Computed values

Compound, Symmetry, System, Functional, Result
Mn1 Ni5 Pt2, Pmmm, "neutral Mn-site vacancy, 32-atom cell", DFT (r2SCAN), density of states within about 0.4 eV of the Fermi level 0.908 states/eV per atom; spin polarisation near the Fermi level -59.70 %; net spin moment of the cell 30.7 μB; largest spin moment on one atom 3.835 μB
Ir3 Y1 (100) surface, C2/m, 8.6 Å film, vdW-DF-cx, work function 3.99 eV
Eu2PBr, R-3m, "(11-20) surface, 8.4 Å film", hybrid DFT (HSE06), largest spin moment on one atom 6.935 μB
K1 O6 Sc1 Ti2 (001) surface, C2/c, 11.7 Å film, hybrid DFT (HSE06), surface energy 0.75 J/m²